Si42C10O64 model of amorphous silicon oxycarbide containing 9 at.% carbon and no hydrogen, reaction Si-C + NH3 → Si-NH2 + H-C of one molecule with one Si-C bond, 3-bond average, typical sites | r2SCAN+rVV10 (remark: barely checked against measurements; the glass is a bond-switching model; probably about 0.2 eV too low, to judge by coupled cluster on molecules) | transition-state energy (relative to the free gas and the empty glass): 3.22 eV
wurtzite AlN with B on 8.33% of the cation sites, (0001) film at 0% biaxial strain, one quasi-random Al44B4N48 cell | DFT-LDA (remark: not checked against measurements) | static permittivity perpendicular to c (at fixed strain): 8.36 | static permittivity along c (at fixed strain): 9.89
Sn substituting for one Ta atom at a depth of 1.3 Å in Al-terminated Al3Ta(110), Sn moves off-site on relaxation | r2SCAN+rVV10 on rescaled rev-vdW-DF2 geometries (remark: the same calculation in rev-vdW-DF2 missed its lab check on pure metals) | substitution energy (Sn taken from solid α-Sn, Ta returned to solid Ta): 2.00 eV | segregation energy (from the like site 4.0 Å deep, negative if this site is favored): -1.22 eV
TiAl2 (I41/amd), r2SCAN structure | r2SCAN meta-GGA | ballistic conductance per area (across the (001) plane): 0.266 ×10¹⁵ S/m² | ballistic conductance per area (across the (100) plane): 0.401 ×10¹⁵ S/m² | ballistic conductance per area (across the (110) plane): 0.412 ×10¹⁵ S/m² | ballistic conductance per area (across the (101) plane): 0.398 ×10¹⁵ S/m² | ballistic conductance per area (across the (111) plane): 0.410 ×10¹⁵ S/m²
zinc-blende gallium monoarsenide, Vac_{Ga} defect, charge -1, spin 1, about C3v symmetry, nucleus: Ga with 4 As at 2.46 to 2.48 Å, 2.46 Å from the atom with the most spin, mean of 6 alike | HSE06 hybrid DFT (remark: probably depends on the cell's size; the isotropic part lacks core polarization) | isotropic ⁶⁹Ga hyperfine coupling a: -9.85 MHz | axial ⁶⁹Ga hyperfine coupling b (A∥ = a + 2b): 4.01 MHz
pristine W(110), (cyclopentadienyl)tris(dimethylamido)hafnium adsorbed on a full inhibitor layer of (dimethylamino)trimethylsilane (bound by SiMe3(NMe2) → SiC5H14N* + ½ H2; 2.0 per nm²), less one molecule per cell,, cell footprint 1.48 nm² | transition-state theory on optB88-vdW//r2SCAN+rVV10 (remark: not checked against measurements; with estimated vibrations) | Arrhenius activation energy of molecular desorption (250 °C): 1.97 eV | log10 of the rate constant of molecular desorption in s⁻¹ (150 °C): 0.5 | log10 of the rate constant of molecular desorption in s⁻¹ (250 °C): 5.0 | log10 of the rate constant of molecular desorption in s⁻¹ (350 °C): 8.0
ionizing collision of an electron with a free ReO3Cl molecule producing ReO3 + Cl⁺ + 2e | CCSD(T)//ωB97X-D3(BJ) (remark: not checked against measurements; some of this molecule's thresholds have a large triples correction) | thermochemical threshold energy at 0 K: 17.05 eV
reaction Al(iPr-amd)(CH3)2* → Al(iPr-amd)(CH3)* + CH3* on Cu(111), iPr-amd: N,N'-diisopropylacetamidinate | harmonic transition-state theory on optB88-vdW//rev-vdW-DF2 (remark: the same calculation in rev-vdW-DF2 missed its lab check on barriers) | log10 of the forward rate constant in s⁻¹ (200 °C): 2.2 | log10 of the forward rate constant in s⁻¹ (300 °C): 3.7 | log10 of the forward rate constant in s⁻¹ (400 °C): 4.8 | log10 of the backward rate constant in s⁻¹ (300 °C, per site at unit coverages): 4.9 | log10 of the reaction probability per collision from the gas (300 °C): -4.8